Computed values

crystal & space group & system & theory & remark & energy relative to the Fmm2 order [meV/atom] \\
\hline
Cs$_2$AgAuI$_3$Cl$_3$ & Amm2 & Amm2 order with 67% unlike pairs & r2SCAN0 & doubtful: it includes the strain energy of another functional's geometry & 5.882 \\